{"formula": "amorphous indium-gallium oxide (2:1 In:Ga)", "case": "Ga atom (bonded to 4 O; to 5 O without the defect; 2.43 Å from the defect) at interstitial H (charge -1; as a hydroxyl; nearest metals Ga at 2.4 Å, In at 2.5 Å, In at 2.6 Å, In at 2.6 Å and In at 2.9 Å)", "xc": "LAK on r2SCAN geometries", "remark": "such values missed their lab check; a learned potential made the glass; it may ionize in a larger cell; metals trap two of the electrons, and in HSE06 such forms are almost never as stable as charge +1", "⁷¹Ga quadrupole coupling constant (C_Q) [MHz]": -22.8}
{"formula": "NH₂/NH-terminated β-Si₃N₄(0001) (6.0 and 6.0 nm⁻², respectively)", "case": "reaction Ta-N-H* + AlCl3 → Ta-N-AlCl2* + HCl (next cycle's ligand exchange; following N-H* + TaCl5 → N-TaCl4* + HCl and then N-TaCl4* + NH3 → N-TaCl3(NH2)* + HCl and then N-TaCl3(NH2)* + NH3 → N-TaCl2(NH2)2* + HCl and then N-TaCl2(NH2)2* + NH3 → N-TaCl(NH2)3* + HCl and then N-TaCl(NH2)3* + NH3 → N-Ta(NH2)4* + HCl; the grafted Ta is bonded to one NH of the surface), cell area 1.50 nm²", "xc": "r2SCAN+rVV10", "final length of the Al-N bond formed in the reaction [Å]": 1.81}
{"formula": "a 2-atom Ni cluster on bare C54-TiSi2(001)", "case": "lowest form found, including any reaction with the surface", "xc": "r2SCAN+rVV10", "remark": "it reacts with the surface, and a lower structure may well be missing; the thin slab distorts; the surface is metastable, as it has a lower form", "minimum Ni-Ni interatomic distance in the cluster [Å]": 2.39, "d_min to surface Si [Å]": 2.10, "Q_Bader of the cluster [e]": -1.76, "Σm_Hirshfeld over the cluster atoms (spin only) [μB]": 0.0, "adhesion energy relative to the free cluster frozen in its supported geometry (positive = bound) [eV]": 9.48}
{"formula": "amorphous gallium-zinc oxide (2:1 Ga:Zn)", "case": "O atom (neighbours Zn at 1.86 Å (which has 3 O), Ga at 1.90 Å (4 O), Ga at 1.90 Å (4 O); 3.92 Å from the defect) at an O vacancy (charge +2; the missing O was bonded to 2 Ga and 1 Zn; nearest metals Ga at 2.0 Å, Ga at 2.3 Å, Zn at 2.5 Å, Ga at 3.1 Å and Ga at 3.4 Å)", "xc": "HSE06 on r2SCAN geometries", "remark": "such values missed their lab check; a learned potential made the glass; includes a lasting rearrangement of the glass", "¹⁷O C_Q [MHz]": 5.01, "quadrupole asymmetry parameter η": 0.37}
{"formula": "α-SiO₂ (quartz) (101̄0) with 7.6 vicinal Si–OH per nm²", "case": "etch step (*O)2SiF2 + HF(g) → (*O)SiF3 + *OH (HF breaking the Si-O back bond, with a neighbouring group of the surface as the proton's relay; once the site has reacted with 1 HF), cell area 1.31 nm²", "xc": "RPBE//r2SCAN+rVV10", "remark": "not checked against measurements", "E_ads = E(surface + reactant) − E(surface) − E(reactant) [eV]": -0.45, "E_rxn (product minus isolated reactants) [eV]": -0.21, "ΔEr for the best of the sites examined (separated reactants to product) [eV]": -0.34}
{"formula": "abstraction reaction Ta(CH₃O)₅ + F → Ta(CH₃O)₄(HCHO) + HF in the gas phase", "xc": "transition-state theory with Eckart tunneling on ωB97M-V//ωB97X-D3(BJ)", "remark": "not checked against measurements; in ωB97M-V at 300 °C it's limited by collisions, so only an upper bound; overstated, as the saddle lies below the reactants", "log10 of the ratio of reaction rate to collision rate at 100 °C in the high-pressure limit": 0.0, "log10 of the ratio of reaction rate to collision rate at 200 °C in the high-pressure limit": 0.0, "log10 of the ratio of reaction rate to collision rate at 300 °C in the high-pressure limit": 0.0, "log10 of the ratio of reaction rate to collision rate at 400 °C in the high-pressure limit": 0.0}
{"formula": "the aqueous cleavage of the Ga-O bond of GaF2(H2O)-OGa(OH)2(H2O) (a cluster model of Ga2O3) by H2O2 (keeping its O-O bond)", "case": "3 further explicit waters, etchant at 1 mol/L, a path on which the metal first binds the new group", "xc": "LC-ωPBE-D3(BJ)/SMD//B3LYP-D4", "remark": "this method missed its lab check; the metal has fewer neighbors than in many solids, so may react far more easily than its film; the metal may hold too few waters; ωB97M-V's barriers on metals are below measured ones; forms with a further bridge, which can be much lower, were left out", "common logarithm of the transition-state theory (TST) rate per bond per second in 1 molar etchant at 25 °C": 4.5}
{"formula": "SiHMe3 adsorbed on GaN(0001), with NH2 on three in four of the top Ga atoms and NH3 on the rest", "case": "undissociated, 0.95 molecules/nm²", "xc": "rev-vdW-DF2//r2SCAN+rVV10", "remark": "not checked against measurements; the slab has an unscreened polarization field", "electronic adsorption energy ΔE_ads, exothermic negative [eV]": -0.32}
{"formula": "(001) superlattice composed of the perovskites BaTiO₃ and BaSnO₃", "case": "alternating layers 2 and 2 cation planes thick, mechanically free", "xc": "r2SCAN+rVV10", "remark": "not checked against measurements", "total energy minus the combined energy of 0.5 BaTiO₃ and 0.5 BaSnO₃, each in the perovskite structure [meV per formula unit]": 6.3}
{"formula": "4H-SiC(0001̄) with single-bilayer steps and hydrogen passivation everywhere but the reaction site", "case": "reaction BH2* → BH* + H* (decomposition of an adsorbed fragment; the group's H moves to a surface Si atom that is two bonds from its site) at two neighbouring atoms of a step's edge (Si-BH2 and bare Si), 2.62 nm² supercell", "xc": "transition-state theory on RPBE//r2SCAN+rVV10", "remark": "r2SCAN+rVV10 missed its lab check on barriers; a higher saddle may lie on the way", "log k (base 10, s⁻¹), 1100 °C": 9.9, "log k (base 10, s⁻¹), 1350 °C": 10.3, "log k (base 10, s⁻¹), 1600 °C": 10.6}
{"formula": "amorphous SiO2 on amorphous InGaZnO4", "case": "added S atom (bonded to 3 O at 1.53 to 1.56 Å; 2.8 Å into the amorphous InGaZnO4 from the interface) at an O vacancy with added S (charge +6; 2.8 Å into the amorphous InGaZnO4 from the interface) in a stack", "xc": "PBEsol ΔSCF on HSE06 geometries", "remark": "atoms' shifts narrowly missed their lab check; one small model of the interface; includes a wider rearrangement of the stack; an unsure alignment; atoms move off their sites; the passivant doesn't stay bonded at the defect", "S 2p3/2 photoelectron binding energy Eb (from the a-InGaZnO₄ valence-band top, scale anchored to one experimental line) [eV]": 166.45}
{"formula": "diamond cubic Si", "sg": "Fd-3m", "case": "Se on Si's site next to interstitial Ni, charge +1, spin 1/2, about Cs symmetry, nucleus: Si with 4 Si at 2.35 to 2.36 Å, 7.89 Å from the atom with the most spin, mean of 2 alike", "xc": "PBEsol on HSE06 geometries", "remark": "probably depends on the cell's size", "atomic spin population (Voronoi partitioning) [electrons]": 0.010}
{"formula": "As on Si's site with added H near the interface of SiO2 on Si0.75Ge0.25(001) strained to Si", "case": "in the Si₀.₇₅Ge₀.₂₅, 3.5 Å away from interface 1", "xc": "HSE06 hybrid DFT", "remark": "one site in one model; the passivant doesn't stay bonded at the defect; its depth differs with its charge; not checked against measurements", "binding energy of H referenced to interstitial H (8.3 Å into Si₀.₇₅Ge₀.₂₅), Fermi energy at the VBM of Si₀.₇₅Ge₀.₂₅, positive = bound [eV]": -0.38, "dissociation energy to interstitial H 8.3 Å inside the Si₀.₇₅Ge₀.₂₅, Fermi level at the middle of the Si₀.₇₅Ge₀.₂₅ band gap [eV]": 0.54, "binding energy (bound if positive) versus interstitial H at a depth of 8.3 Å in Si₀.₇₅Ge₀.₂₅, Fermi energy at the CBM of Si₀.₇₅Ge₀.₂₅ [eV]": 0.54}
{"formula": "near-interfacial oxygen vacancy in the HfO₂/Ge(001) system", "case": "0.2 Å into the amorphous HfO2 from interface 2, the lower (001) face of Ge against HfO2, at a site bonded to 2 Ge + 1 Hf", "xc": "HSE06 hybrid DFT", "remark": "one site in one model; a metastable level; includes a wider rearrangement of the stack; the carrier is trapped on other atoms nearby; a lower structure may be missing; this method missed its lab check; includes rebonding", "vertical transition level relative to the Ge valence band maximum, q = +2 → +1 [eV]": 0.44, "reorganization energy in the final charge state, q = +2 → +1 [eV]": 0.37, "vertical transition level relative to the Ge valence band maximum, q = +1 → +2 [eV]": -0.01, "reorganization energy in the final charge state, q = +1 → +2 [eV]": 0.09, "mass-weighted atomic displacement on charge capture or emission, ΔQ (+2/+1) [amu^½ Å]": 7.5}
{"formula": "CH₃OH(ads) on Ru(101̄5) at a preadsorbed TMM coverage of 2.2 nm⁻²", "case": "1.35 nm² cell, tmm: trimethylenemethane", "xc": "rev-vdW-DF2", "remark": "this method missed its lab check on clean surfaces; the layer rearranges into a lower form than its reference; the layer has a lower arrangement that the search missed; the search may have missed a lower arrangement of the layer", "adsorbate binding energy (negative = attractive) [eV]": -0.80, "E_ads − E_ads(clean surface), positive if weaker [eV]": 0.22}
{"formula": "Re", "sg": "P6₃/mmc, #194", "case": "dissolved Cd", "xc": "RPBE on r2SCAN geometries", "remark": "the same calculation in r2SCAN missed its lab check on differences between solutes", "activation energy for vacancy-mediated diffusion at equilibrium, referenced to the most stable site [eV]": 4.48}
{"formula": "aqueous conversion of [In(H3SiO4)2(H2O)5]⁺ (pentagonal bipyramidal, singlet, ligand bound by 2 O, protonated at O ×6) to [In(H3SiO4)2(H2O)4]⁺ (octahedral, singlet, ligand bound by 2 O, protonated at O ×6)", "case": "balanced by liquid water; ligand, in any protonation state: silicate", "xc": "ωB97M-V/SMD//B3LYP-D4 with no outer waters", "remark": "not checked against measurements", "standard Gibbs energy change (ΔG°, 25 °C) [kJ mol⁻¹]": -21.1}
{"formula": "abstraction reaction SiH₃N(CH₃)₂ + F → SiH₃N(CH₂)(CH₃) + HF in the gas phase", "xc": "collision theory for hard spheres 5 Å across", "remark": "not checked against measurements; no saddle was found, and the real rate may be far lower", "base-10 logarithm of an upper limit to the limiting high-pressure rate constant k∞ in cm³ molecule⁻¹ s⁻¹ at 100 °C": -9.2, "base-10 logarithm of an upper limit to the limiting high-pressure rate constant k∞ in cm³ molecule⁻¹ s⁻¹ at 200 °C": -9.2, "base-10 logarithm of an upper limit to the limiting high-pressure rate constant k∞ in cm³ molecule⁻¹ s⁻¹ at 300 °C": -9.2, "base-10 logarithm of an upper limit to the limiting high-pressure rate constant k∞ in cm³ molecule⁻¹ s⁻¹ at 400 °C": -9.1}
{"formula": "Al₃Pd₂", "sg": "P3̄m1, #164", "case": "free-standing 0.63 nm thick (11-20) film, 3-atomic-layer film with current flowing along [11̄00] at 300 K", "xc": "r2SCAN meta-GGA", "remark": "not checked against measurements", "ballistic conductance per unit width G/W [G₀/nm]": 5.60, "Sharvin conductance per unit area [×10¹⁵ S/m²]": 0.686, "(G_bal/A)/(G_bal/A)_bulk": 1.25, "conductivity relative to bulk at the same constant relaxation time": 0.835}
{"formula": "amorphous gallium-zinc oxide (1:2 Ga:Zn)", "case": "H atom (neighbours Zn at 1.65 Å (which has 3 O), Zn at 1.71 Å (3 O); nearest O at 2.91 and 2.96 Å) at an O vacancy holding one H (charge 0; as H on metal; the missing O was bonded to 1 Ga and 2 Zn; nearest metals Zn at 1.7 Å, Ga at 1.9 Å, Zn at 2.3 Å, Zn at 3.2 Å and Zn at 3.4 Å)", "xc": "LAK on r2SCAN geometries", "remark": "a learned potential made the glass; it may ionize in a larger cell; this form is never the stable one in HSE06", "s-like net spin within the atom's PAW radius [electrons]": 0.041}
{"formula": "cubic O₃Sc₂", "case": "missing Sc atom (v(Sc)), Sc site in a shell of 6 O, mean radius 2.12 Å, charge states -1 and -2 with net moments of 0 μB and 1 μB respectively, the -2 state being metastable", "xc": "r2SCAN + one-dimensional multiphonon theory with HSE06 coupling", "remark": "one charge is never the lowest (negative U); the carrier changes its orbital on the way; one vibration describes it poorly; from an extrapolated curve; other routes probably dominate; near or past the s-wave limit, so it only shows fast capture; such values missed their lab check badly, and real capture can be far faster", "hole capture cross section by direct multiphonon emission at room temperature for the defect in charge state -2 [cm²]": 5.4e-13}
{"formula": "O₆Pb₂TiZr", "sg": "R3m, #160", "case": "Ru dopant on a Zr site (Ru(Zr))", "xc": "HSE06 hybrid DFT", "shortest Ru–O separation, defect charge +3 [Å]": 1.74, "off-centre displacement of the Ru atom at charge +3 [Å]": 0.15, "shortest Ru–O separation, defect charge +2 [Å]": 1.79, "off-centre displacement of the Ru atom at charge +2 [Å]": 0.17, "shortest Ru–O separation, defect charge +1 [Å]": 1.87, "off-centre displacement of the Ru atom at charge +1 [Å]": 0.16}
{"formula": "otherwise H-covered Ge(001)-2×1", "case": "reaction SiH3Cl(g) → SiH3* + Cl* (dissociative adsorption; SiH3 goes to the Ge atom and Cl to the Sn atom) at neighbouring atoms of two dimers in one row (bare Ge and bare Sn), 2.56 nm² cell", "xc": "transition-state theory on HSE06-D3(BJ)//r2SCAN+rVV10", "remark": "r2SCAN+rVV10 missed its lab check on barriers", "decadic logarithm of the rate per available site in 1/s, from the gas phase over the barrier, at 1 Torr and 300 °C": 1.9, "decadic logarithm of the rate per available site in 1/s, from the gas phase over the barrier, at 1 Torr and 400 °C": 1.9, "decadic logarithm of the rate per available site in 1/s, from the gas phase over the barrier, at 1 Torr and 500 °C": 1.9, "log₁₀ of the first-order rate constant for reaction from the adsorbed state, in s⁻¹, at 300 °C": 7.6, "log₁₀ of the first-order rate constant for reaction from the adsorbed state, in s⁻¹, at 400 °C": 8.2, "log₁₀ of the first-order rate constant for reaction from the adsorbed state, in s⁻¹, at 500 °C": 8.7}
{"formula": "clean Si-Co-Si trilayer-terminated CoSi₂(111)", "case": "Br atom (bonded to Ti, and to Si and Co of the surface; one of 2 alike) of intact adsorbed TiBr4, surface concentration Γ = 0.91 nm⁻²", "xc": "r2SCAN on r2SCAN+rVV10 geometries", "remark": "partly dissociated, with a bond stretched by over 18%; at best metastable, as a reacted form is lower", "ground-state Bader charge of Br [e]": -0.52, "Q_Bader of Br (final state, incl. core-hole charge) [e]": -0.03, "gain in QTAIM electron population of the adsorbate due to the core hole (exaggerates the charge transfer)": 0.61, "max–min spread in initial-state Br 3d5/2 chemical shifts among like atoms [eV]": 0.05}